DFT results

Within r²SCAN+rVV10, a short-circuited Ru(0001)/Hf<sub>0.5</sub>Zr<sub>0.5</sub>O<sub>2</sub>(111)/Ru(0001) capacitor with a polar Pca2_1 film (6 cation planes thick, ordered alloy, hcp Ru strained to fit the film, abrupt single-domain model, polarization counted from cubic fluorite, with Hf in place of all the outermost cations at its top interface, polarized away from the top interface, planes counted from the interface that the polarization points away from) (remark: not checked against measurements) is found to have an electronic density of states D(E<sub>F</sub>) in cation layer 1 of 0.12 per eV per cation, an electronic density of states D(E<sub>F</sub>) in cation layer 2 of 0.0055 per eV per cation, an electronic density of states D(E<sub>F</sub>) in cation layer 3 of 0.00028 per eV per cation, an electronic density of states D(E<sub>F</sub>) in cation layer 4 of 0.00036 per eV per cation, an electronic density of states D(E<sub>F</sub>) in cation layer 5 of 0.0065 per eV per cation and an electronic density of states D(E<sub>F</sub>) in cation layer 6 of 0.13 per eV per cation.
wurtzite Al<sub>0.67</sub>Sc<sub>0.33</sub>N(0001) grown on W(110) and capped with Al(111), under short-circuit conditions (8 cation planes thick, ordered alloy with zigzag chains of the rarer cation, bcc W and fcc Al strained to fit the film, abrupt single-domain model, polarized away from the top interface, planes counted from the interface that the polarization points away from) was studied in r²SCAN+rVV10 (remark: not checked against measurements; an electrode reconstructed), where its electronic density of states D(E<sub>F</sub>) in cation layer 1 equals 0.027 per eV per cation, its electronic density of states D(E<sub>F</sub>) in cation layer 2 equals 0.0030 per eV per cation, its electronic density of states D(E<sub>F</sub>) in cation layer 3 equals 0.00042 per eV per cation, its electronic density of states D(E<sub>F</sub>) in cation layer 4 equals 9.5e-05 per eV per cation, its electronic density of states D(E<sub>F</sub>) in cation layer 5 equals 0.00024 per eV per cation and its electronic density of states D(E<sub>F</sub>) in cation layer 6 equals 0.0013 per eV per cation.
a short-circuited W(110)/ZrO<sub>2</sub>(001)/W(110) capacitor with a polar Pca2_1 film (8 cation planes thick, bcc W strained to fit the film, abrupt single-domain model, polarization counted from cubic fluorite, with 1/2 F added for each outermost cation at its top interface, polarized away from the top interface, planes counted from the interface that the polarization points away from) was studied in r²SCAN+rVV10 (remark: not checked against measurements), where its electronic density of states D(E<sub>F</sub>) in cation layer 1 equals 0.049 per eV per cation, its electronic density of states D(E<sub>F</sub>) in cation layer 2 equals 0.0031 per eV per cation, its electronic density of states D(E<sub>F</sub>) in cation layer 3 equals 0.00016 per eV per cation, its electronic density of states D(E<sub>F</sub>) in cation layer 4 equals 1.7e-05 per eV per cation, its electronic density of states D(E<sub>F</sub>) in cation layer 5 equals 4.9e-05 per eV per cation and its electronic density of states D(E<sub>F</sub>) in cation layer 6 equals 0.00054 per eV per cation.
Within r²SCAN+rVV10, a shorted capacitor of wurtzite Al0.67Sc0.33N (0001) between Mo(110) electrodes (8 cation planes thick, ordered alloy with zigzag chains of the rarer cation, at -2% biaxial strain, bcc Mo strained to fit the film, abrupt single-domain model, planes counted from the interface that the polarization points away from) (remark: not checked against measurements; the electrode is strained by up to 6.3%) is found to have an electronic density of states D(E<sub>F</sub>) in cation layer 1 of 0.040 per eV per cation, an electronic density of states D(E<sub>F</sub>) in cation layer 2 of 0.0034 per eV per cation, an electronic density of states D(E<sub>F</sub>) in cation layer 3 of 0.00044 per eV per cation, an electronic density of states D(E<sub>F</sub>) in cation layer 4 of 6.1e-05 per eV per cation, an electronic density of states D(E<sub>F</sub>) in cation layer 5 of 0.00016 per eV per cation and an electronic density of states D(E<sub>F</sub>) in cation layer 6 of 0.00096 per eV per cation.
a short-circuited IrO<sub>2</sub>(100)/Hf<sub>0.5</sub>Zr<sub>0.5</sub>O<sub>2</sub>(001)/IrO<sub>2</sub>(100) capacitor with a polar Pca2_1 film and O-terminated electrodes (8 cation planes thick, ordered alloy, rutile IrO2 strained to fit the film, abrupt single-domain model, polarization counted from cubic fluorite, with 1/2 O removed and 1/2 F added for each outermost cation at its top interface, polarized toward the top interface, planes counted from the interface that the polarization points away from) was studied in r²SCAN+rVV10 (remark: not checked against measurements; an electrode reconstructed; the film became distorted at an interface), where its electronic density of states D(E<sub>F</sub>) in cation layer 1 equals 0.052 per eV per cation, its electronic density of states D(E<sub>F</sub>) in cation layer 2 equals 0.0032 per eV per cation, its electronic density of states D(E<sub>F</sub>) in cation layer 3 equals 0.00040 per eV per cation, its electronic density of states D(E<sub>F</sub>) in cation layer 4 equals 2.6e-05 per eV per cation, its electronic density of states D(E<sub>F</sub>) in cation layer 5 equals 1e-05 per eV per cation and its electronic density of states D(E<sub>F</sub>) in cation layer 6 equals 0.00013 per eV per cation.
Within r²SCAN+rVV10, an m-phase (P21/c) Hf<sub>0.5</sub>Zr<sub>0.5</sub>O<sub>2</sub>(001) capacitor with Ir(110) top and bottom electrodes shorted together (8 cation planes thick, ordered alloy, clamped to the polar phase's lattice, twofold axis a along the polar phase's long axis, fcc Ir strained to fit the film, abrupt single-domain model, planes counted from an interface, mean of both sides) (remark: not checked against measurements) is found to have an electronic density of states D(E<sub>F</sub>) in cation layer 1 of 0.073 per eV per cation, an electronic density of states D(E<sub>F</sub>) in cation layer 2 of 0.0040 per eV per cation, an electronic density of states D(E<sub>F</sub>) in cation layer 3 of 0.00029 per eV per cation and an electronic density of states D(E<sub>F</sub>) in cation layer 4 of 1.7e-05 per eV per cation.
a short-circuited Mo(110)/ZrO<sub>2</sub>(001)/Mo(110) capacitor with a polar Pca2_1 film (8 cation planes thick, bcc Mo strained to fit the film, abrupt single-domain model, polarization counted from cubic fluorite, with 1/2 O added for each outermost cation at its top interface, polarized away from the top interface, planes counted from the interface that the polarization points away from) was studied in r²SCAN+rVV10 (remark: not checked against measurements), where its electronic density of states D(E<sub>F</sub>) in cation layer 1 equals 0.052 per eV per cation, its electronic density of states D(E<sub>F</sub>) in cation layer 2 equals 0.0033 per eV per cation, its electronic density of states D(E<sub>F</sub>) in cation layer 3 equals 0.00020 per eV per cation, its electronic density of states D(E<sub>F</sub>) in cation layer 4 equals 2e-05 per eV per cation, its electronic density of states D(E<sub>F</sub>) in cation layer 5 equals 5e-05 per eV per cation and its electronic density of states D(E<sub>F</sub>) in cation layer 6 equals 0.00067 per eV per cation.
an MFM capacitor of P4mm-phase PbZr<sub>0.5</sub>Ti<sub>0.5</sub>O<sub>3</sub> (001) with its O-terminated IrO<sub>2</sub>(101) top and bottom electrodes shorted (11 cation planes thick, ending in PbO, ordered alloy, rutile IrO2 strained to fit the film, single domain, planes counted from the interface that the polarization points away from) was studied in r²SCAN+rVV10 (remark: not checked against measurements; the electrode is strained by up to 5.9%; an interface reacted), where its electronic density of states D(E<sub>F</sub>) in cation layer 1 equals 0.20 per eV per cation, its electronic density of states D(E<sub>F</sub>) in cation layer 2 equals 0.016 per eV per cation, its electronic density of states D(E<sub>F</sub>) in cation layer 3 equals 0.0037 per eV per cation, its electronic density of states D(E<sub>F</sub>) in cation layer 4 equals 0.00049 per eV per cation, its electronic density of states D(E<sub>F</sub>) in cation layer 5 equals 0.00013 per eV per cation and its electronic density of states D(E<sub>F</sub>) in cation layer 6 equals 2.6e-05 per eV per cation.
Within r²SCAN+rVV10, a CoAl(110)/Pca2_1-Hf<sub>0.5</sub>Zr<sub>0.5</sub>O<sub>2</sub>(001)/CoAl(110) heterostructure under short-circuit boundary conditions (8 cation planes thick, ordered alloy, CsCl-type CoAl strained to fit the film, abrupt single-domain model, polarization counted from cubic fluorite, polarized from bottom to top, with one O vacancy in the outermost layer at the bottom interface, one per 79 Å², neutral cell, planes counted from the interface that the polarization points away from) (remark: not checked against measurements; the electrode is strained by up to 6.9%) is found to have an electronic density of states D(E<sub>F</sub>) in cation layer 1 of 0.053 per eV per cation, an electronic density of states D(E<sub>F</sub>) in cation layer 2 of 0.0027 per eV per cation, an electronic density of states D(E<sub>F</sub>) in cation layer 3 of 0.00016 per eV per cation, an electronic density of states D(E<sub>F</sub>) in cation layer 4 of 1.4e-05 per eV per cation, an electronic density of states D(E<sub>F</sub>) in cation layer 5 of 2.6e-05 per eV per cation and an electronic density of states D(E<sub>F</sub>) in cation layer 6 of 0.00037 per eV per cation.
a shorted capacitor of wurtzite Ga0.67Sc0.33N (0001) between Ta-ended TaC(111) electrodes (8 cation planes thick, ordered alloy with zigzag chains of the rarer cation, rock-salt TaC strained to fit the film, abrupt single-domain model, planes counted from the interface that the polarization points away from) was studied in r²SCAN+rVV10 (remark: not checked against measurements), where its electronic density of states D(E<sub>F</sub>) in cation layer 1 equals 0.094 per eV per cation, its electronic density of states D(E<sub>F</sub>) in cation layer 2 equals 0.0079 per eV per cation, its electronic density of states D(E<sub>F</sub>) in cation layer 3 equals 0.0011 per eV per cation, its electronic density of states D(E<sub>F</sub>) in cation layer 4 equals 0.00024 per eV per cation, its electronic density of states D(E<sub>F</sub>) in cation layer 5 equals 0.00048 per eV per cation and its electronic density of states D(E<sub>F</sub>) in cation layer 6 equals 0.0029 per eV per cation.
Within r²SCAN+rVV10, a shorted capacitor of polar (Pca21) HfO2 (001) between Si-ended WSi2(001) electrodes (8 cation planes thick, tetragonal WSi2 strained to fit the film, abrupt single-domain model, polarization counted from cubic fluorite, polarized from bottom to top, with one O moved from the film's outermost layer into the electrode at the top interface, one per 52 Å², neutral cell, planes counted from the interface that the polarization points away from) (remark: not checked against measurements) is found to have an electronic density of states D(E<sub>F</sub>) in cation layer 1 of 0.071 per eV per cation, an electronic density of states D(E<sub>F</sub>) in cation layer 2 of 0.0027 per eV per cation, an electronic density of states D(E<sub>F</sub>) in cation layer 3 of 0.00018 per eV per cation, an electronic density of states D(E<sub>F</sub>) in cation layer 4 of 1.7e-05 per eV per cation, an electronic density of states D(E<sub>F</sub>) in cation layer 5 of 2.6e-05 per eV per cation and an electronic density of states D(E<sub>F</sub>) in cation layer 6 of 0.00035 per eV per cation.
tetragonal (P4mm) BaTiO<sub>3</sub>(001) sandwiched between short-circuited Pt(001) electrodes (17 cation planes thick, ending in TiO2, fcc Pt strained to fit the film, abrupt single-domain model, with Nb in place of all the outermost cations at its top interface, polarized toward the top interface, reached by spontaneous reversal from the opposite polarity, planes counted from the interface that the polarization points away from) was studied in r²SCAN+rVV10 (remark: not checked against measurements), where its electronic density of states D(E<sub>F</sub>) in cation layer 1 equals 0.10 per eV per cation, its electronic density of states D(E<sub>F</sub>) in cation layer 2 equals 0.0071 per eV per cation, its electronic density of states D(E<sub>F</sub>) in cation layer 3 equals 0.0057 per eV per cation, its electronic density of states D(E<sub>F</sub>) in cation layer 4 equals 0.00015 per eV per cation, its electronic density of states D(E<sub>F</sub>) in cation layer 5 equals 0.00023 per eV per cation and its electronic density of states D(E<sub>F</sub>) in cation layer 6 equals 3.5e-06 per eV per cation.